DFT results

crystal  system  functional  remark  result
amorphous oxide of Ga and Zn in the atomic ratio 1:5  Zn atom (bonded to 4 O; 2.48 Å from the defect) at interstitial H (charge +1; as a hydroxyl; nearest metals Zn at 2.5 Å, Zn at 2.5 Å, Zn at 2.6 Å, Zn at 2.8 Å and Zn at 2.9 Å)  LAK on r2SCAN geometries  such values missed their lab check; a learned potential made the glass; includes a lasting rearrangement of the glass; the sign means little, as η is near 1  ⁶⁷Zn quadrupolar coupling constant C_Q -14.8 MHz
amorphous oxide of Ga and Zn in the atomic ratio 2:1  Zn atom (bonded to 4 O at 1.91 to 2.18 Å), pristine, quenched model 6  LAK on r2SCAN geometries  such values missed their lab check; a learned potential made the glass  ⁶⁷Zn quadrupolar coupling constant C_Q 51.5 MHz
amorphous oxide of Ga and Zn in the atomic ratio 1:1  Zn atom (bonded to 5 O at 1.98 to 2.18 Å), pristine, quenched model 6  r2SCAN with semicore states  such values missed their lab check; a learned potential made the glass; the sign means little, as η is near 1  ⁶⁷Zn quadrupolar coupling constant C_Q -20.9 MHz
In-Ga-Zn oxide (amorphous, 1:1:4 metal atomic ratio)  Zn atom (bonded to 4 O; 3.05 Å from the defect) at an O vacancy (charge +2; the missing O was bonded to 1 Ga and 2 Zn; nearest metals Zn at 2.1 Å, Zn at 2.3 Å, Ga at 2.9 Å, Zn at 3.1 Å and Zn at 3.2 Å)  HSE06 on r2SCAN geometries  such values missed their lab check; a learned potential made the glass  ⁶⁷Zn quadrupolar coupling constant C_Q 32.9 MHz
amorphous oxide of In and Zn in the atomic ratio 2:1  Zn atom (bonded to 4 O at 1.93 to 2.03 Å) (the higher in coupling of 2 such), pristine, quenched model 4  r2SCAN with semicore states  such values missed their lab check; a learned potential made the glass; the sign means little, as η is near 1  ⁶⁷Zn quadrupolar coupling constant C_Q 17.8 MHz
In-Ga-Zn oxide (amorphous, 1:2:1 metal atomic ratio)  Zn atom (bonded to 4 O at 1.95 to 2.11 Å), pristine, quenched model 6  r2SCAN with semicore states  such values missed their lab check; a learned potential made the glass  ⁶⁷Zn quadrupolar coupling constant C_Q 26.7 MHz
In-Ga-Zn oxide (amorphous, 5:1:3 metal atomic ratio)  Zn atom (bonded to 4 O; 2.88 Å from the defect) at an O vacancy holding one H (charge -1; as H on metal; the missing O was bonded to 3 In and 1 Zn; nearest metals In at 1.6 Å, In at 2.0 Å, Zn at 2.1 Å, In at 2.7 Å and In at 3.4 Å)  r2SCAN  such values missed their lab check; a learned potential made the glass; it may ionize in a larger cell; metals trap two of the electrons, and in HSE06 such forms are almost never as stable as charge +1; the sign means little, as η is near 1  ⁶⁷Zn quadrupolar coupling constant C_Q 15.9 MHz; EFG asymmetry parameter η 0.99
amorphous oxide of In and Zn in the atomic ratio 1:3  Zn atom (bonded to 4 O at 1.96 to 2.04 Å) (the lower in coupling of 2 such), pristine, quenched model 6  LAK on r2SCAN geometries  such values missed their lab check; a learned potential made the glass  ⁶⁷Zn quadrupolar coupling constant C_Q -18.8 MHz
In-Ga-Zn oxide (amorphous, 1:3:2 metal atomic ratio)  Zn atom (bonded to 4 O; 2.32 Å from the defect) at interstitial H (charge -1; as H on metal; nearest metals Ga at 1.6 Å, Zn at 2.3 Å, Zn at 2.4 Å, Ga at 2.7 Å and Zn at 3.1 Å)  r2SCAN  such values missed their lab check; a learned potential made the glass; usually not the lowest form at this charge  ⁶⁷Zn quadrupolar coupling constant C_Q 31.9 MHz; EFG asymmetry parameter η 0.74
In-Ga-Zn oxide (amorphous, 2:3:1 metal atomic ratio)  Zn atom (bonded to 5 O; 3.23 Å from the defect) at interstitial H (charge -1; as a hydroxyl; nearest metals Zn at 2.3 Å, Zn at 2.4 Å, Ga at 2.5 Å, Ga at 2.6 Å and Zn at 2.7 Å)  LAK on r2SCAN geometries  such values missed their lab check; a learned potential made the glass; metals trap two of the electrons, and in HSE06 such forms are almost never as stable as charge +1  ⁶⁷Zn quadrupolar coupling constant C_Q -20.1 MHz
In-Ga-Zn oxide (amorphous, 2:1:3 metal atomic ratio)  Zn atom (with a share of the trapped electrons; neighbours O at 1.95 and 2.04 Å; H at 1.74 Å; nearest metal In at 2.57 Å; 1.15 Å from the defect) at an O vacancy holding one H (charge -1; as H on metal; the missing O was bonded to 1 In and 2 Zn; nearest metals Zn at 1.2 Å, In at 1.8 Å, Zn at 2.0 Å, Zn at 3.2 Å and Zn at 3.3 Å)  r2SCAN  such values missed their lab check; a learned potential made the glass; it may ionize in a larger cell; metals trap two of the electrons, and in HSE06 such forms are almost never as stable as charge +1  ⁶⁷Zn quadrupolar coupling constant C_Q -17.1 MHz; EFG asymmetry parameter η 0.27
amorphous oxide of In and Zn in the atomic ratio 1:2  Zn atom (bonded to 4 O; 3.30 Å from the defect) at interstitial H (charge -1; as H on metal; nearest metals Zn at 1.6 Å, Zn at 1.8 Å, Zn at 2.5 Å, In at 2.9 Å and Zn at 3.3 Å)  LAK on r2SCAN geometries  such values missed their lab check; a learned potential made the glass; usually not the lowest form at this charge  ⁶⁷Zn quadrupolar coupling constant C_Q -13.5 MHz
amorphous oxide of Ga and Zn in the atomic ratio 1:2  Zn atom (bonded to 4 O; 3.84 Å from the defect) (the higher in coupling of 2 such) at an O vacancy (charge 0; the missing O was bonded to 4 Zn; nearest metals Zn at 1.5 Å, Zn at 1.6 Å, Zn at 1.9 Å, Zn at 2.2 Å and Zn at 3.1 Å)  LAK on r2SCAN geometries  such values missed their lab check; a learned potential made the glass  ⁶⁷Zn quadrupolar coupling constant C_Q 29.4 MHz
In-Ga-Zn oxide (amorphous, 3:1:1 metal atomic ratio)  Zn atom (bonded to 4 O; 3.77 Å from the defect) at an O vacancy holding one H (charge +1; as H on metal; the missing O was bonded to 2 In and 1 Ga; nearest metals Ga at 1.8 Å, In at 2.1 Å, In at 2.6 Å, In at 3.2 Å and In at 3.7 Å)  r2SCAN  such values missed their lab check; a learned potential made the glass  ⁶⁷Zn quadrupolar coupling constant C_Q 32.0 MHz; EFG asymmetry parameter η 0.34
amorphous oxide of In and Zn in the atomic ratio 1:5  Zn atom (bonded to 4 O at 1.88 to 2.02 Å), pristine, quenched model 4  LAK on r2SCAN geometries  such values missed their lab check; a learned potential made the glass  ⁶⁷Zn quadrupolar coupling constant C_Q -23.1 MHz
In-Ga-Zn oxide (amorphous, 1:3:6 metal atomic ratio)  Zn atom (bonded to 4 O; 3.79 Å from the defect) at an O vacancy holding one H (charge -1; as H on metal; the missing O was bonded to 1 In, 1 Ga and 2 Zn; nearest metals Zn at 1.9 Å, Zn at 2.0 Å, Ga at 2.0 Å, In at 2.2 Å and Zn at 2.8 Å)  r2SCAN  such values missed their lab check; a learned potential made the glass; it may ionize in a larger cell; metals trap two of the electrons, and in HSE06 such forms are almost never as stable as charge +1  ⁶⁷Zn quadrupolar coupling constant C_Q 26.6 MHz; EFG asymmetry parameter η 0.81